V_O plus 2 N replacing 2 neighboring O, near the a-Al2O3/a-In3GaZn2O8 heterointerface, 0.4 Å into the amorphous Al2O3 from interface 1 / HSE06 hybrid DFT (remark: one site in one model; a lower structure may be missing; not checked against measurements) / passivation reaction energy, atom exchange with N2 and O2 molecules, negative for an exothermic reaction, with the Fermi level at mid-gap of amorphous In3GaZn2O8 9.65 eV
gaseous Hf(OEt)4 / PBE0-D3(BJ) / interatomic distance between the central hafnium atom and the oxygen atom of the ligand 1.918 Å / intrinsic atomic orbital (IAO) charge of the central Hf atom 1.56 e / QTAIM charge on the central Hf 2.69 e
the reaction Al(Me-amd)(C2H5)* → Al(Me-amd)* + C2H5* on Al/Co-terminated CoAl(110), Me-amd: N,N'-dimethylacetamidinate / r²SCAN+rVV10//rev-vdW-DF2 (remark: this method puts whole depositions too far uphill; the slab's lower magnetic state isn't used) / surface reaction energy ΔE, each adsorbate in its own cell -0.32 eV
decomposition of adsorbed CHCO to adsorbed CH and adsorbed CO on the Mo(110) surface / RPBE//rev-vdW-DF2 (remark: not checked against measurements) / surface reaction energy ΔE, each adsorbate in its own cell -0.28 eV
amorphous gallium zinc oxide with an atomic Ga:Zn ratio of 2:1, O atom (bonded to 2 Ga and 1 Zn at 1.80 to 1.99 Å), defect-free, quenched sample 2 / r2SCAN meta-GGA (remark: such values missed their lab check; a learned potential made the glass) / C_Q (e²qQ/h) of ¹⁷O 6.24 MHz / η (EFG) 0.22
gas-phase dissociative electron attachment e⁻ + MePO3H2 → CH3PO2OH + H⁻, parent molecule: methylphosphonic acid / r²SCAN-D4//ωB97X-D3(BJ) (remark: not checked against measurements) / Eth (thermochemical, 0 K) 3.74 eV
gaseous VO(OMe), name: methoxooxovanadium / binary-encounter-Bethe (BEB) theory on Hartree-Fock orbitals with an ωB97M-V threshold (remark: not checked against measurements; its ionization threshold is unsure; Hartree-Fock's electronic state may differ from DFT's) / total electron impact ionisation cross-section at 10 eV 0.184 Å² / total electron impact ionisation cross-section at 12 eV 0.452 Å² / total electron impact ionisation cross-section at 15 eV 1.41 Å² / total electron impact ionisation cross-section at 20 eV 3.28 Å² / total electron impact ionisation cross-section at 30 eV 6.10 Å² / total electron impact ionisation cross-section at 50 eV 8.64 Å²
diamond cubic Si (space group Fd-3m), H(i) defect, charge +1, D3d symmetry, atom: the defect's H, with 2 Si as neighbours / r2SCAN meta-GGA / single-atom spring constant k_max along the stiffest direction with all other atoms clamped 16.4 eV/Å² / on-site force constant along the intermediate principal axis (all other atoms fixed) 0.34 eV/Å² / lowest eigenvalue of the single-atom Hessian (all other atoms frozen) 0.33 eV/Å² / harmonic zero-point energy difference (H minus D) 48 meV
orthorhombic Pd2As (space group Cmc2_1), r2SCAN structure, axes a < c < b / r²SCAN + SOC / ρ₀λ product along a (constant mean free path approximation) 25.5 ×10⁻¹⁶ Ω m² / ρ₀λ product along b (constant mean free path approximation) 25.1 ×10⁻¹⁶ Ω m² / ρ₀λ product along c (constant mean free path approximation) 26.8 ×10⁻¹⁶ Ω m² / ρ0λ from the directionally averaged conductivity in the constant-mean-free-path approximation 25.8 ×10⁻¹⁶ Ω m²
two-atom system of uncharged Ne and Mn in free space, lowest electronic state found, head-on collision, by centre-of-mass energy / scalar-relativistic ωB97M-V (remark: not checked against measurements) / closest-approach distance at 1000 eV 0.4032 Å / closest-approach distance at 3000 eV 0.2541 Å
amorphous HfO2 with 6.7 OH/nm², bis(cyclopentadienyl)dimethylhafnium adsorbed, 1.19 nm² cell / r²SCAN+rVV10 (remark: not checked against measurements; one patch of a glass that a learned potential made) / energy of molecular adsorption, with negative values meaning bound -1.22 eV
hexagonal InN, Cr(i) defect / r²SCAN with HSE06 band edges (remark: a lower state may be missing; a further charge may be stable; this method missed its lab check) / maximum stable charge state 3 e / lowest thermodynamically stable charge state 2 e
Si32C16O48H32 supercell representing OSG (SiCOH) with one CH2 bridge per three oxygen bridges, reaction Si-O + HBr → Si-Br + H-O of one molecule with one Si-O bond, at one 1.62 Å bond picked as typical, with the attacked Si bonded to 4 O, and the leaving O to 2 Si at an angle of 144° to the bond / rev-vdW-DF2 on r²SCAN+rVV10 geometries (remark: not checked against measurements; the glass is a bond-switching model) / energy of the unreacted molecule adjacent to the bond vs. the isolated molecule and guest-free glass 0.31 eV
clean tungsten (110) surface, trichloro(propyl)silane adsorbed, 1.13 nm² cell / r²SCAN+rVV10 / change in the surface-normal dipole moment per cell on adsorption, positive if its positive end is on the vacuum side 0.58 e Å / work function change ΔΦ on adsorption -0.93 eV / ZPVE contribution to the adsorption energy -0.02 eV / adsorption entropy ΔS_ads at 250 °C and 1 bar, harmonic approximation -184 J/(mol K)
alpha-Al2O3 (space group R-3c), Si on Al's site next to interstitial H, charge 0, atom: O with 1 Si at 1.75 Å and 3 Al at 1.91 to 2.05 Å, 1.8 Å from the defect / PBEsol ΔSCF on r²SCAN geometries (remark: such values missed their lab check) / EB(O 1s) − EB(O 1s, perfect crystal) 0.84 eV
Ir(MeCp)(chd) adsorbed on Ir(111) precovered with 3.7 NH per nm², 1.61 nm² cell, chd: 1,3-cyclohexadiene / rev-vdW-DF2 (remark: this method missed its lab check on clean surfaces; the search may have missed a lower arrangement of the layer; it binds differently on the clean surface) / change in E_ads with respect to the pristine surface (positive = less strongly bound) 0.24 eV
amorphous gallium zinc oxide with an atomic Ga:Zn ratio of 5:1, Ga atom (neighbours O at 1.82, 1.87 and 1.89 Å; nearest metal Ga at 2.83 Å; 1.71 Å from the defect) with the most spin in its sphere at an O vacancy (charge +1; the missing O was bonded to 3 Ga and 1 Zn; nearest metals Ga at 1.7 Å, Ga at 2.1 Å, Ga at 2.1 Å, Zn at 2.7 Å and Ga at 3.5 Å) / LAK on r²SCAN geometries (remark: not checked against measurements; a learned potential made the glass; the isotropic part lacks core polarization; this form is never the stable one in HSE06) / ⁶⁹Ga isotropic hyperfine coupling constant 1590 MHz / smallest-magnitude principal value of the ⁶⁹Ga hyperfine tensor 1517 MHz / gallium-69 principal hyperfine parameter A of intermediate magnitude 1519 MHz / ⁶⁹Ga HFC tensor principal value of greatest magnitude 1734 MHz
As in place of one N atom in the top plane of the TiN(100) surface, As relaxes off the site / BEEF-vdW on rescaled rev-vdW-DF2 geometries (remark: the same calculation in rev-vdW-DF2 missed its lab check on pure metals; reference state: run without spin, though it may be magnetic) / ΔE_seg (this site minus the equivalent site at 4.3 Å depth) -5.22 eV
polar orthorhombic (Pca21) HfO2 with Al on 12.5% of the cation sites and Ta on 12.5% of the cation sites, stress-free, one quasi-random Hf24Al4Ta4O64 cell / HSE06 on r²SCAN+rVV10 geometries (remark: not checked against measurements) / calculated band-gap energy (counting any defect levels) 5.31 eV
substitutional fluorine impurity (F_O) in amorphous In-Ga-Zn-O of composition In:Ga:Zn = 1:2:1 / r2SCAN meta-GGA (remark: a learned potential made the glass; not checked against measurements; some of its traps are shallow in r2SCAN, and may ionise in a larger cell) / σ of ε(+1/-1) over sites 0.22 eV
InGaZnO4 quenched into the amorphous state at 3 K ps⁻¹, O atom (bonded to 2 In and 1 Zn; 3.20 Å from the defect) at an O vacancy (charge 0; the missing O was bonded to 1 In and 2 Ga; nearest metals Ga at 1.7 Å, In at 1.9 Å, Ga at 2.4 Å, In at 3.3 Å and Ga at 3.4 Å) / r2SCAN meta-GGA (remark: not checked against measurements; a learned potential made the glass; with the core hole its sign may differ) / ΔEB(O 1s, initial state) with respect to the pristine-film O average -0.46 eV / initial-state contribution to the O 1s binding energy shift, referenced to the same atom with no defect present 0.11 eV
cubic NbC (space group Fm-3m), vacancy-assisted copper migration, on Nb's site, paired with a vacancy of Nb / r2SCAN meta-GGA / Bader charge on Cu in the most stable configuration 0.66 e / m_Cu, lowest-energy state 0.0 μ_B / relaxation volume in the lowest-energy state -4.1 Å^3 / shortest Cu–C interatomic distance in the most stable configuration 2.10 Å
gas-phase dissociation i-C3F7CN → CF3CFCN + CF3, parent molecule: heptafluoroisobutyronitrile / r²SCAN-D4//ωB97X-D3(BJ) (remark: not checked against measurements) / energy required to break the bond at T = 0 K 3.00 eV
cubic NiSi2 (space group Fm-3m), unsupported 0.62-nm-thick nanosheet with (111) faces, made, 6 atomic layers, both faces Si-terminated and cut 0.78 Å above the next Ni layer, 300 K, current along [10-1], by projection on atomic spheres / r2SCAN meta-GGA (remark: a slightly lower magnetic state may exist) / proportion of the total ballistic conductance G_bal in atomic plane 1 from the top (a plane of silicon) 13.9 % / proportion of the total ballistic conductance G_bal in atomic plane 2 from the top (a plane of nickel) 30.9 % / proportion of the total ballistic conductance G_bal in atomic plane 3 from the top (a plane of silicon) 5.2 %
cyclo[CH(SiCl2)CHCHCHCH] adsorbed on Si-terminated C49-TiSi2(021) (axes a < c < b) / rev-vdW-DF2 (remark: this method missed its lab check) / energy of formation from HCl(g), SiH4(g), CH4(g) and H2(g) 2.90 eV
AlF3* on Al/Rh-terminated RhAl(110) / rev-vdW-DF2 / ΔZPE of adsorption 0.02 eV / q_ads (Bader) -0.39 e / adsorption-induced work function change at a coverage of one adsorbate per 1.01 nm² 0.68 eV / highest-frequency harmonic mode of the adsorbate 833 cm⁻¹
gaseous Mo(iPr)Cl5, name: pentachloro(isopropyl)molybdenum / ωB97M-V//ωB97X-D3(BJ) / cation energy change on optimisation from the neutral molecule's geometry (cation isomerises) -3.05 eV / E(anion//anion) − E(anion//neutral) -0.27 eV
the product complex of the gas-phase ligand exchange Rh(acac)(cod) + Al(CH3)3 → Rh(CH3)(cod) + Al(acac)(CH3)2, singlet; acac: acetylacetonate, cod: 1,5-cyclooctadiene / PW6B95-D3(BJ)//ωB97X-D3(BJ) (remark: not checked against measurements) / ΔH_298 with respect to the isolated reactants -164.9 kJ/mol
a-In–Ga–Zn–O with cation ratio In:Ga:Zn = 1:1:2, Ga atom (with a share of the trapped electrons; neighbours O at 1.91, 1.91 and 2.02 Å; nearest metal In at 2.86 Å; 1.4 Å from the defect) at an O vacancy (charge 0; the missing O was bonded to 1 In, 1 Ga and 1 Zn; nearest metals Ga at 1.4 Å, In at 1.8 Å, Zn at 2.4 Å, Zn at 3.2 Å and Zn at 3.3 Å) / r2SCAN meta-GGA (remark: a learned potential made the glass) / gain ΔNs in sphere-integrated s-state occupation, referenced to the same atom in the defect-free system 0.10
Au(111) with 3.4 Br per nm² on its terrace, etch step *AuBr + *Br → AuBr2(g) (the Au is an adatom, and takes Br from the terrace), 1.16 nm² cell / RPBE//r²SCAN+rVV10 (remark: not checked against measurements) / reaction energy with the products still adsorbed -0.63 eV
two-atom system of uncharged Sc and In in free space, lowest electronic state found / scalar-relativistic r²SCAN / E_HOMO at R = 2.2 Å -3.38 eV / E_HOMO at R = 2.4 Å -3.86 eV / E_HOMO at R = 2.6 Å -3.90 eV
the reaction Al(CH3)2ClF* + TiF3* → Ti(CH3)F3* + Al(CH3)ClF* on Al-terminated γ-TiAl(110) / r²SCAN+rVV10//rev-vdW-DF2 (remark: this method puts whole depositions too far uphill; the energy of spin polarization is rev-vdW-DF2's; the slab's lower magnetic state isn't used) / surface reaction energy ΔE, each adsorbate in its own cell -0.87 eV